| crystal | symmetry | functional | average frequency weighted by the V partial VDOS [cm^-1] | average frequency weighted by the P partial VDOS [cm^-1] | average frequency weighted by the O partial VDOS [cm^-1] |
|---|---|---|---|---|---|
| (VO)2P2O7 | Pbcn | r²SCAN+U | 336 | 645 | 516 |